TaPt2Cu (Pmmm, orthorhombic); DFT (PBEsol); lowest q = 0 optical phonon frequency ν_opt (minus sign if imaginary): 102.6 cm⁻¹